Task: estimate the r2SCAN meta-GGA result for hcp silver.
Answer: density of states within about 0.4 eV of the Fermi level 0.281 states/eV per atom

Q: What does r2SCAN meta-GGA give for In substituting for Ir (site 2 of 2) in Ti6Ir7Al16 (Fm-3m) (1 in 7)?
A: The density of states within about 0.4 eV of the Fermi level is 0.316 states/eV per atom.

Task: estimate the r²SCAN+SOC result for the Va_{Pd}^0 defect in Ag3Pd (P63/mmc, #194) (24 atoms per supercell).
Answer: density of states within about 0.4 eV of the Fermi level 0.266 states/eV per atom

Task: estimate the DFT (PBEsol) result for Pb substituting for Nb in Nb3Au (Pm-3n) (1 in 24).
Answer: density of states within about 0.4 eV of the Fermi level 1.067 states/eV per atom

Task: estimate the optB88-vdW+SOC result for the Pd_{Ir} defect in Ir3PuB2 (P6/mmm, #191) (substitution level 1/18).
Answer: density of states within about 0.4 eV of the Fermi level 1.007 states/eV per atom, net spin moment of the cell 27.73 μB, largest spin moment on one atom 4.662 μB and largest orbital moment on one atom, in size 2.320 μB

Task: estimate the TM result for nickel aluminate (NiAl2O4) (I41/amd, #141).
Answer: density of states within about 0.4 eV of the Fermi level 0.424 states/eV per atom, spin polarisation near the Fermi level -100 % and largest spin moment on one atom 1.624 μB

Q: What does HSEsol give for the Ag_{Mg} defect in ZnCuLaMg (F-43m, #216) (substitution level 1/8)?
A: The density of states within about 0.4 eV of the Fermi level is 0.450 states/eV per atom.

Q: What does r2SCAN meta-GGA give for Ag4BiSb (F-43m) (remark: doubtful)?
A: The density of states within about 0.4 eV of the Fermi level is 0.402 states/eV per atom.

Q: What does r²SCAN+SOC give for the Va_{Au}^0 defect (9-fold site) in Au4Ca3Ge2 (C2/m, #12) (36 atoms per supercell)?
A: The density of states within about 0.4 eV of the Fermi level is 0.420 states/eV per atom.

Task: estimate the DFT (PBEsol) result for the O_{i}^0 defect in Ti2SiAs3 (P-4m2, #115) (24 atoms per supercell).
Answer: density of states within about 0.4 eV of the Fermi level 0.341 states/eV per atom

Task: estimate the revTPSS result for the Re_{Ti} defect (site 1 of 2) in titanium trialuminide (TiAl3) (I4/mmm, #139) (25% Re-doped).
Answer: density of states within about 0.4 eV of the Fermi level 0.460 states/eV per atom

Q: What does optB88-vdW give for the B_{C} defect (site 1 of 2) in Si7C (Cm, #8) (16.7% B-doped)?
A: The density of states within about 0.4 eV of the Fermi level is 0.095 states/eV per atom.

Task: estimate the r2SCAN meta-GGA result for the B_{i}^0 defect in ZnV8 (I4/mmm, #139) (27 atoms per supercell).
Answer: density of states within about 0.4 eV of the Fermi level 1.117 states/eV per atom

Task: estimate the DFT (PBEsol) result for the N_{B} defect (6-fold site) in Ru2B3 (P63/mmc, #194) (substitution level 1/24).
Answer: density of states within about 0.4 eV of the Fermi level 0.290 states/eV per atom

Q: What does HISS give for the Ga_{Zr}^0 defect (9-fold site) in Ga3Cu2Zr2 (P21/m, #11) (28 atoms per supercell)?
A: The density of states within about 0.4 eV of the Fermi level is 0.280 states/eV per atom.

Task: estimate the DFT (PBEsol) result for WGeSi (Fmm2, #42) (remark: doubtful: it relaxed to a cell whose proportions differ from the given one's by over 8%).
Answer: density of states within about 0.4 eV of the Fermi level 0.207 states/eV per atom

Q: What does HSE06 hybrid DFT give for ordered RhNiAs0.5P0.5 (P4mm, #99)?
A: The density of states within about 0.4 eV of the Fermi level is 0.108 states/eV per atom.

Task: estimate the HSE06 hybrid DFT result for In4Ca9 (I4/m, #87).
Answer: density of states within about 0.4 eV of the Fermi level 0.633 states/eV per atom

Q: What does TM give for Zr2Hf5C3N4 (Cm, #8)?
A: The density of states within about 0.4 eV of the Fermi level is 0.241 states/eV per atom.

Task: estimate the r2SCAN meta-GGA result for the In_{Zn} defect in Zn2Ni9Ta (P4/mmm, #123) (substitution level 1/8).
Answer: density of states within about 0.4 eV of the Fermi level 0.659 states/eV per atom, spin polarisation near the Fermi level -45.78 %, net spin moment of the cell 8.156 μB and largest spin moment on one atom 0.513 μB

Q: What does r²SCAN+D3(BJ)-ATM give for the Al_{Ga} defect (4-fold site) in Ga2Rh2Sr (Cmme, #67) (substitution level 1/12)?
A: The density of states within about 0.4 eV of the Fermi level is 0.384 states/eV per atom.

Task: estimate the r²SCAN+SOC result for LaBa3O4 (P-1, #2).
Answer: density of states within about 0.4 eV of the Fermi level 0.235 states/eV per atom

Q: What does r2SCAN meta-GGA give for the Ni_{Pt}^0 defect in NiPt2Mg (P4/mmm, #123) (32 atoms per supercell)?
A: The density of states within about 0.4 eV of the Fermi level is 0.640 states/eV per atom, the spin polarisation near the Fermi level is -44.88 %, the net spin moment of the cell is 10.11 μB and the largest spin moment on one atom is 0.881 μB.

Task: estimate the r2SCAN meta-GGA result for MnFe4Co6Ge (Imm2).
Answer: density of states within about 0.4 eV of the Fermi level 0.232 states/eV per atom, spin polarisation near the Fermi level 39.53 %, largest spin moment on one atom 3.495 μB and energy of mixing from Mn5Co6Ge and Fe5Co6Ge in the Immm structure -19.47 meV/atom

Q: What does DFT (PBEsol) give for Zr substituting for Lu in LuPo (Fm-3m) (1 in 16)?
A: The density of states within about 0.4 eV of the Fermi level is 0.725 states/eV per atom.

Task: estimate the WC result for the Va_{Au}^0 defect (site 3 of 3) in CuAu5Ca6 (Cmmm, #65) (36 atoms per supercell).
Answer: density of states within about 0.4 eV of the Fermi level 0.637 states/eV per atom

Task: estimate the HISS result for Au4MgBa2Si3 (P-4m2, #115).
Answer: density of states within about 0.4 eV of the Fermi level 0.319 states/eV per atom

Q: What does DFT (PBEsol) give for the Va_{Nb}^0 defect in Nb2Hf2CN3 (P4/mmm, #123) (32 atoms per supercell)?
A: The density of states within about 0.4 eV of the Fermi level is 0.342 states/eV per atom.

Task: estimate the r²SCAN+D3(BJ)-ATM result for a neutral Ga vacancy in Pd4CuGaAs (P4/mmm) (28-atom cell).
Answer: density of states within about 0.4 eV of the Fermi level 0.267 states/eV per atom

Q: What does DFT (PBEsol) give for the Fe_{Nb}^0 defect in Ir2FeNb (P4/mmm, #123) (32 atoms per supercell)?
A: The density of states within about 0.4 eV of the Fermi level is 0.845 states/eV per atom, the spin polarisation near the Fermi level is -20.94 %, the net spin moment of the cell is 12.85 μB and the largest spin moment on one atom is 2.775 μB.

Task: estimate the r²SCAN+rVV10 result for a neutral Ir vacancy in TaIr2Cu (I4/mmm) (32-atom cell).
Answer: density of states within about 0.4 eV of the Fermi level 0.540 states/eV per atom

Q: What does r2SCAN meta-GGA give for the Sn_{Zr} defect (site 1 of 4) in TiZr4HfN6 (P3m1, #156) (substitution level 1/16)?
A: The density of states within about 0.4 eV of the Fermi level is 0.350 states/eV per atom.